Simulation summary

CH2C adsorbed on the Ir(111) surface precovered with 7.8 × 10^14 O atoms/cm², supercell area of 1.03 nm²; r2SCAN+rVV10//rev-vdW-DF2 (remark: the same calculation in rev-vdW-DF2 missed its lab check on clean surfaces); formation energy (against CH4(g) and H2(g)) 2.45 eV; change in adsorption energy from the clean surface (positive if weaker) 1.04 eV
α-cristobalite SiO2(101) with 4.9 Si-CH3 per nm² and adsorbed CO, adsorbed as the whole molecule, 0.61 per square nanometre; r2SCAN+rVV10 (remark: at best metastable, as a reacted form is lower in r2SCAN+rVV10); shortest nonbonded distance from adsorbate C to surface O 3.21 Å; largest change in C-O bond length on adsorption 0.000 Å
gaseous SnH3Cl⁺, doublet, cation of: chlorotrihydridotin; ωB97X-D3(BJ); zero-point energy 0.534 eV; lowest harmonic wavenumber 297 cm-1; highest harmonic wavenumber 2116 cm-1
nitrogen incorporated in place of oxygen in a low-density amorphous InGaZnO4 network (mass density 4.75 g/cm³), O site, d(O–Zn) = 1.95, 2.00, 2.05 Å and d(O–In) = 2.06 Å in the defect-free cell; HISS (remark: a learned potential made the glass; not checked against measurements, and a related check on crystals missed; a single hole may be bound too weakly; one site in one model); effective correlation energy U 0.01 eV
TiN(001)/m-HfO2(010)/TiN(001) stack, N atom (bonded to 5 Ti at 2.03 to 2.11 Å; in the electrode's outer plane) in a stack; PBEsol ΔSCF on r2SCAN geometries (remark: atoms' shifts narrowly missed their lab check; one small model of the interface; the stack has a lower, rebuilt form); core-level N 1s binding energy (from the Fermi level, calibrated to one measured line) 396.86 eV; core-level N 1s binding-energy shift (relative to the mean line inside the electrode) -0.40 eV; initial-state part of the N 1s shift (relative to the mean line inside the electrode) -0.35 eV; final-state (screening) part of the N 1s shift (relative to the mean line inside the electrode) -0.05 eV
Al-doped anatase TiO2 with 2 Al substituting for Ti and 1 oxygen vacancy per 8 formula units, lowest arrangement found, (101) film at 0% biaxial strain, space group P-1, the ideal anatase cell's axes; DFT-PBEsol (remark: the same calculation in r2SCAN+rVV10 missed its lab check; the anatase cell is partly reconstructed; for one orientation of the dopants; r2SCAN+rVV10 missed a lab check of how strain shifts anatase's soft mode); soft-mode frequency along a 355 cm-1; soft-mode frequency along b 66 cm-1; soft-mode frequency along c 66 cm-1; soft-mode share of the ionic permittivity along a 0.11; soft-mode share of the ionic permittivity along b 0.19; soft-mode share of the ionic permittivity along c 0.13
CH3CH(CH3)O/TiN(100), N/Ti-terminated surface, supercell area of 1.07 nm²; RPBE//rev-vdW-DF2 (remark: not checked against measurements; a forced packing, past saturation); mean formation energy per adsorbate (7.5 per nm², against CH4(g), H2O(g) and H2(g)) 4.04 eV
gas-phase reaction As(NMe2)3 + NH3 → As(NH2)(NMe2)2 + HNMe2; transition-state theory on ωB97M(2)//PBE0-D3(BJ) (remark: not checked against measurements; the barrier from the reactants' complex may be much higher); log10 of the rate per molecule in s⁻¹ under 100 Pa of the co-reactant (200 °C) -13.2; log10 of the rate per molecule in s⁻¹ under 100 Pa of the co-reactant (300 °C) -10.5; log10 of the rate per molecule in s⁻¹ under 100 Pa of the co-reactant (400 °C) -8.6